Computed values

Ti8Fe2ZnCd in I4/mmm was studied in r²SCAN, where its density of electronic states g(E) within roughly 0.4 eV on either side of the Fermi level equals 0.704 states/eV per atom. Within GGA-PBEsol, Ag4InSn in Amm2 is found to have a density of electronic states g(E) within roughly 0.4 eV on either side of the Fermi level of 0.249 states/eV per atom, a max. Γ phonon freq. (computed cell) of 154.4 cm^-1 and an excess enthalpy over a mechanical mixture of Cmcm Ag2In and Cmcm Ag2Sn of -6.789 meV atom⁻¹. Within r²SCAN, FeCo2InGa3 in C2/m (remark: doubtful) is found to have a density of electronic states g(E) within roughly 0.4 eV on either side of the Fermi level of 0.400 states/eV per atom, a spin polarization P close to the Fermi level of -44.55 %, a max. Γ phonon freq. (computed cell) of 313.6 cm^-1 and a largest local spin magnetic moment μ_spin of 2.204 Bohr magnetons. Within r²SCAN, MgScCo4 in F-43m is found to have a density of electronic states g(E) within roughly 0.4 eV on either side of the Fermi level of 0.867 states/eV per atom, a spin polarization P close to the Fermi level of -56.39 %, a max. Γ phonon freq. (computed cell) of 326.4 cm^-1 and a largest local spin magnetic moment μ_spin of 1.734 Bohr magnetons. CoPtSi4 in P4/mmm was studied in AM05 (remark: doubtful), where its density of electronic states g(E) within roughly 0.4 eV on either side of the Fermi level equals 0.250 states/eV per atom. Within HSE, Ba6In2ON in Fm-3m is found to have a density of electronic states g(E) within roughly 0.4 eV on either side of the Fermi level of 0.768 states/eV per atom, a G_Hill of 11.36 GPa, a Young's modulus E in the Hill approximation of 30.53 GPa, a max. Γ phonon freq. (computed cell) of 272.8 cm^-1, a polycrystalline Poisson's ratio ν (Hill average) of 0.344 and a longitudinal acoustic velocity (polycrystalline average) of 3.011 km/s. Within AM05, Si5C in P-6m2 is found to have a density of electronic states g(E) within roughly 0.4 eV on either side of the Fermi level of 0.137 states/eV per atom. Sr3Cu2AgAs3 in R32 was studied in GGA-PBEsol, where its density of electronic states g(E) within roughly 0.4 eV on either side of the Fermi level equals 0.235 states/eV per atom, its G_Hill equals 37.73 GPa, its Young's modulus E in the Hill approximation equals 94.15 GPa, its max. Γ phonon freq. (computed cell) equals 227.5 cm^-1, its excess enthalpy over a mechanical mixture of P-6m2 SrCuAs and P-6m2 SrAgAs equals 0.646 meV atom⁻¹ and its polycrystalline Poisson's ratio ν (Hill average) equals 0.248.